Simulation summary

Calculations on an O atom (bonded to 3 In; to 4 In without the defect; 3.77 Å from the defect) at an O vacancy (charge +2; the missing O was bonded to 2 In and 2 Zn; nearest metals Zn at 2.2 Å, In at 2.4 Å, In at 2.4 Å, Ga at 3.0 Å and Zn at 3.5 Å) in non-crystalline InGaZnO<sub>4</sub> with r2SCAN (remark: such values missed their lab check; a learned potential made the glass; includes a lasting rearrangement of the glass; the sign means little, as η is near 1) yield a nuclear quadrupole coupling constant C_Q of ¹⁷O of 3.35 MHz and a quadrupolar asymmetry parameter η<sub>Q</sub> of 0.91.